DFT results

Crystal  System  Functional  Remark  Result
reaction Pt(Cp)* + H* → Pt* + CpH* on Pt(111)  -  RPBE//rev-vdW-DF2  the saddle is only one stage's, and another may be higher; DFT didn't follow the whole path  transition-state energy relative to the separately adsorbed reactants 1.20 eV
the reaction Rh(acac)3* + O* → Rh(CH3C(O)CHC(CH2)O)(acac)2* + OH* on Rh(211) precovered with 5.6 O per nm²  1.78 nm² cell, acac: acetylacetonate  rev-vdW-DF2  this method missed its lab check on clean surfaces' barriers; the layer rearranges into a higher form than its reference, and a lower one may exist  transition-state energy relative to the separately adsorbed reactants 1.16 eV
reaction Ir(C2H4)2(Cp)* + O* → Ir(cyclo[CCHCHCHCH])(C2H4)2* + OH* on Ir(211) precovered with 7.7 O per nm²  surface cell area 1.82 nm²  RPBE//rev-vdW-DF2  the barrier may be too high, as the path starts above the reactants' lowest state  transition-state energy relative to the separately adsorbed reactants 1.37 eV
reaction H2* + Cl* → HCl* + H* on Si-terminated tetragonal MoSi2(112) precovered with 8.1 Cl per nm²  surface cell area 1.24 nm²  rev-vdW-DF2  this method missed its lab check on clean surfaces' barriers; the surface itself rearranges; the layer rearranges into a lower form than its reference; the layer has a lower arrangement that the search missed; may include a further rebuilding of the surface  transition-state energy relative to the separately adsorbed reactants 1.28 eV; E_a of the reverse step, with the products adsorbed apart as the reference 1.33 eV
reaction Ru(C6H6)(chd)* + O* → Ru(cyclo[CCHCHCHCHCH])(chd)* + OH* on Ru(0001) precovered with 7.5 O per nm²  1.59 nm² cell, chd: 1,3-cyclohexadiene  rev-vdW-DF2  this method missed its lab check on clean surfaces' barriers; a lower path, on which other bonds change too, may exist  transition-state energy relative to the separately adsorbed reactants 1.57 eV
reaction Cu(iPr-amd)* + H* → Cu* + HiPr-amd* on Al-terminated θ-CuAl2(001) precovered with 16.4 H per nm²  1.83 nm² cell, HiPr-amd: N,N'-diisopropylacetamidine, iPr-amd: N,N'-diisopropylacetamidinate  RPBE//rev-vdW-DF2  the surface itself rearranges; the layer rearranges into a higher form than its reference, and a lower one may exist; the barrier may be too high, as the path starts above the reactants' lowest state; may include a further rebuilding of the surface; the barrier may be too low, as DFT didn't follow the whole path  transition-state energy relative to the separately adsorbed reactants 2.26 eV
the reaction ZrBr4* + AlH3* → AlH3Br* + ZrBr3* on Al-terminated D023-ZrAl3(110)  -  optB88-vdW//rev-vdW-DF2  the same calculation in rev-vdW-DF2 missed its lab check; the barrier may be too low, as DFT didn't follow the whole path; a much lower path may exist  transition-state energy relative to the separately adsorbed reactants 1.50 eV
reaction SiN(CH3)2* + H* → HN(CH3)2* + Si* on Ni/Si-terminated NiSi(010) (axes b < a < c)  -  RPBE//rev-vdW-DF2  the saddle is only one stage's, and another may be higher; DFT didn't follow the whole path  transition-state energy relative to the separately adsorbed reactants 1.53 eV
ALD surface step MoCl5* + B* → MoCl4* + BCl* on Mo(321) with 16.2 nm⁻² of preadsorbed B  surface cell area 1.11 nm²  rev-vdW-DF2  this method missed its lab check on clean surfaces' barriers; it may split as it lands; the search may have missed a lower arrangement of the layer  transition-state energy relative to the separately adsorbed reactants 0.64 eV
the reaction Al(CH3)2Cl* + NiCl2* → Al(CH3)2Cl2* + NiCl* on Al/Ni-terminated NiAl(110)  -  optB88-vdW//rev-vdW-DF2  the same calculation in rev-vdW-DF2 missed its lab check; further bonds break past the saddle  transition-state energy relative to the separately adsorbed reactants 0.18 eV